{"formula": "a-In-Si-O with an In:Si atomic ratio of 5:1", "xc": "DFT (r2SCAN)", "remark": "a learned potential made the glass; not checked against measurements", "percentage of 4-coordinated In [%]": 2, "percentage of 5-coordinated In [%]": 39, "percentage of 6-coordinated In [%]": 57, "percentage of 7-coordinated In [%]": 2}
{"formula": "non-crystalline In-Sn-Zn oxide with In, Sn and Zn in a 1:1:1 molar ratio", "xc": "DFT (r2SCAN)", "remark": "a learned potential made the glass; not checked against measurements", "percentage of 4-coordinated In [%]": 2, "percentage of 5-coordinated In [%]": 37, "percentage of 6-coordinated In [%]": 59, "percentage of 7-coordinated In [%]": 2}
{"formula": "amorphous In2O3", "xc": "DFT (r2SCAN)", "remark": "a learned potential made the glass", "percentage of 4-coordinated In [%]": 4, "percentage of 5-coordinated In [%]": 44, "percentage of 6-coordinated In [%]": 52, "percentage of 7-coordinated In [%]": 1}
{"formula": "non-crystalline In-Ga-Zn oxide with In, Ga and Zn in a 3:2:1 molar ratio", "xc": "DFT (r2SCAN)", "remark": "a learned potential made the glass", "percentage of 4-coordinated In [%]": 2, "percentage of 5-coordinated In [%]": 39, "percentage of 6-coordinated In [%]": 57, "percentage of 7-coordinated In [%]": 1}
{"formula": "a-In-Sn-O with an In:Sn atomic ratio of 5:1", "xc": "DFT (r2SCAN)", "remark": "a learned potential made the glass; not checked against measurements", "percentage of 4-coordinated In [%]": 1, "percentage of 5-coordinated In [%]": 35, "percentage of 6-coordinated In [%]": 60, "percentage of 7-coordinated In [%]": 4}
{"formula": "amorphous In-Ga-Zn oxide (In:Ga:Zn = 10:1:1)", "xc": "DFT (r2SCAN)", "remark": "a learned potential made the glass", "percentage of 4-coordinated In [%]": 2, "percentage of 5-coordinated In [%]": 47, "percentage of 6-coordinated In [%]": 49, "percentage of 7-coordinated In [%]": 2}
{"formula": "a-In-Ga-O with an In:Ga atomic ratio of 2:1", "xc": "DFT (r2SCAN)", "remark": "a learned potential made the glass", "percentage of 4-coordinated In [%]": 3, "percentage of 5-coordinated In [%]": 33, "percentage of 6-coordinated In [%]": 60, "percentage of 7-coordinated In [%]": 5}
{"formula": "a-In-Sn-O with an In:Sn atomic ratio of 9:1", "xc": "DFT (r2SCAN)", "remark": "a learned potential made the glass; not checked against measurements", "percentage of 4-coordinated In [%]": 3, "percentage of 5-coordinated In [%]": 31, "percentage of 6-coordinated In [%]": 64, "percentage of 7-coordinated In [%]": 3}
{"formula": "a-In-Zn-O with an In:Zn atomic ratio of 5:1", "xc": "DFT (r2SCAN)", "remark": "a learned potential made the glass", "percentage of 4-coordinated In [%]": 3, "percentage of 5-coordinated In [%]": 44, "percentage of 6-coordinated In [%]": 52, "percentage of 7-coordinated In [%]": 0}
{"formula": "non-crystalline In-Ga-Zn oxide with In, Ga and Zn in a 2:3:1 molar ratio", "xc": "DFT (r2SCAN)", "remark": "a learned potential made the glass", "percentage of 4-coordinated In [%]": 4, "percentage of 5-coordinated In [%]": 42, "percentage of 6-coordinated In [%]": 54, "percentage of 7-coordinated In [%]": 1}
{"formula": "non-crystalline In-Si-Zn oxide with In, Si and Zn in a 3:1:2 molar ratio", "xc": "DFT (r2SCAN)", "remark": "a learned potential made the glass; not checked against measurements", "percentage of 4-coordinated In [%]": 1, "percentage of 5-coordinated In [%]": 43, "percentage of 6-coordinated In [%]": 54, "percentage of 7-coordinated In [%]": 2}
{"formula": "a-In-Ga-O with an In:Ga atomic ratio of 1:1", "xc": "DFT (r2SCAN)", "remark": "a learned potential made the glass", "percentage of 4-coordinated In [%]": 2, "percentage of 5-coordinated In [%]": 45, "percentage of 6-coordinated In [%]": 51, "percentage of 7-coordinated In [%]": 2}
{"formula": "a-In-Sc-O with an In:Sc atomic ratio of 5:1", "xc": "DFT (r2SCAN)", "remark": "a learned potential made the glass; not checked against measurements", "percentage of 4-coordinated In [%]": 0, "percentage of 5-coordinated In [%]": 36, "percentage of 6-coordinated In [%]": 61, "percentage of 7-coordinated In [%]": 3}